DFT results

formula & space group & method & states at Fermi level with spin-orbit coupling [per eV per atom] \\
\hline
Ca$_3$Au$_2$Sb & No. 164 & r²SCAN & 0.31 \\
Bi2CrSe4 & C2/m & r2SCAN+rVV10 & 0.23 \\